First-principles data

According to HSE, HfIrCoIn (F-43m) has a calculated energy gap of 0.00 eV.